First-principles data

At the the study of doping limits (r²SCAN+rVV10, against HSE06's band edges) level, AgMg<sub>2</sub>AlTe<sub>4</sub> (silver magnesium aluminum telluride) (space group I-42m) shows an n-type doping limit (E<sub>CBM</sub> − E<sub>F</sub>) of 1.08 eV and an E<sub>F</sub> − E<sub>V</sub> at the p-type doping limit of 0.62 eV.
According to the study of doping limits (r²SCAN+rVV10, against HSE06's band edges), AgSbSe2 (space group Pnma) has an n-type doping limit (E<sub>CBM</sub> − E<sub>F</sub>) of 0.56 eV and an E<sub>F</sub> − E<sub>V</sub> at the p-type doping limit of 0.31 eV.
At the the study of doping limits (r²SCAN, against HSE06's band edges) level, Ag2MgSiTe4 (space group I-42m) shows an n-type doping limit (E<sub>CBM</sub> − E<sub>F</sub>) of 0.89 eV and an E<sub>F</sub> − E<sub>V</sub> at the p-type doping limit of 0.05 eV.
At the the study of doping limits (r²SCAN, against HSE06's band edges) level, InGa<sub>2</sub>AlO<sub>6</sub> (indium gallium aluminum oxide) (space group Pna2<sub>1</sub>) shows an n-type doping limit (E<sub>CBM</sub> − E<sub>F</sub>) of -0.47 eV.
At the the study of doping limits (r²SCAN+rVV10, against HSE06's band edges) level, cotunnite-type BaF<sub>2</sub> shows an n-type doping limit (E<sub>CBM</sub> − E<sub>F</sub>) of 0.52 eV and an E<sub>F</sub> − E<sub>V</sub> at the p-type doping limit of 0.13 eV.
At the the study of doping limits (r²SCAN+rVV10, against HSE06's band edges) level, Bi<sub>3</sub>SeCl<sub>7</sub> (space group P3m1) shows an n-type doping limit (E<sub>CBM</sub> − E<sub>F</sub>) of 0.80 eV.
According to the study of doping limits (r²SCAN, against HSE06's band edges), Zn<sub>2</sub>GeSiP<sub>4</sub> (space group I-4) has an n-type doping limit (E<sub>CBM</sub> − E<sub>F</sub>) of 0.089 eV and an E<sub>F</sub> − E<sub>V</sub> at the p-type doping limit of -0.05 eV.
According to the study of doping limits (r²SCAN, against HSE06's band edges), CuHgInTe<sub>3</sub> (copper mercury indium telluride) (space group Cm) has an n-type doping limit (E<sub>CBM</sub> − E<sub>F</sub>) of -0.05 eV and an E<sub>F</sub> − E<sub>V</sub> at the p-type doping limit of -0.01 eV.